Computed values

formula  space group  method  volume-normalized absorption cross section of a small nanosphere in water (400–700 nm) [μm²/μm³]  volume-normalized absorption cross section of a small nanosphere in water (700–1350 nm) [μm²/μm³]
HoRhIn₅  P4/mmm  r2SCAN meta-GGA  14  5.0
BaZnAs2  Cmcm  r2SCAN+rVV10  12  11
ScTi₂Ta  P4/mmm  r2SCAN meta-GGA  15  5.8
Cu₄Se₃  Fd3̄m  r2SCAN meta-GGA  10  24
Y2PtAg3  Pmm2  r2SCAN meta-GGA  30  4.7
CaAg₂Sn₃  Immm  r2SCAN meta-GGA  16  3.0
ScZrRuRh  F4̄3m  r2SCAN meta-GGA  15  4.9
La₂RhGe₂  C2/m  r2SCAN meta-GGA  15  6.1
Sr₂SnGe₂  Cmmm  r2SCAN meta-GGA  15  10
Pt3Au5  P2/m  r2SCAN meta-GGA  21  3.6
TaNb₆Ga  Pm3̄  r2SCAN meta-GGA  12  3.2
Y₆CS₅  C2/m  r2SCAN meta-GGA  35  12
ScCrRu₄Ga₂  P4/mmm  r2SCAN meta-GGA  9.4  3.0
MgTaPd4  C2/m  r2SCAN meta-GGA  13  5.7
LaSc2Pd9  P4/mmm  r2SCAN meta-GGA  9.1  4.3
Ba₂Pd₂Au  Immm  r2SCAN meta-GGA  19  7.0
Cu₂AlTeSe₂  Cmc2₁  r2SCAN meta-GGA  2.3  18
YbPd₃B  Pm3̄m  r2SCAN meta-GGA  21  9.5
Ba₃P₃I₂  Pnma  r2SCAN+rVV10  3.7  2.9
Sr₂PdPt₃Bi₄  P4̄m2  r2SCAN+rVV10  21  7.4
NbNi₉As₂  P4/mmm  r2SCAN meta-GGA  12  2.9
LaFeSn3  I4mm  r2SCAN meta-GGA  13  4.1
Ba2Rh2Ga3  C2/m  r2SCAN meta-GGA  19  6.7
ScCuIn₂  I4/mmm  r2SCAN meta-GGA  15  4.4
CaRh₆Ge₃Sb  P6̄m2  r2SCAN meta-GGA  16  4.5
YNi4B2  P42/mnm  r2SCAN meta-GGA  16  3.7
Mg₂Ir₅PtB₂  P4/mbm  r2SCAN meta-GGA  14  4.1
Y2PdGa  P21/m  r2SCAN meta-GGA  27  5.4
Ca₂Cu₃AgGa₄  P4̄m2  r2SCAN meta-GGA  30  3.5
Ca2Cu2Ag  C2/c  r2SCAN meta-GGA  37  4.6
NaBaPt₂Pb₄  Amm2  r2SCAN meta-GGA  16  7.3
CaRu2B6  Immm  r2SCAN meta-GGA  19  5.7